Calculated properties

formula  space group  theory  result
RuI₃  P3̄1m  LDA  mean density of states in a window of roughly ±0.2 eV centred on E_F 1.136 states/eV per atom; largest single-site spin moment (m_max) 0.000 μ_B
Ge₃Si₆C  R3m  PBEsol  volume 18.8 Å³/atom
La₃YLu₂O₉  P3m1  MS-PBEl  electron effective mass m* 2.06 m₀
Au₄Ga₃P₃  P3m1  AM05  mean density of states in a window of roughly ±0.2 eV centred on E_F 0.359 states/eV per atom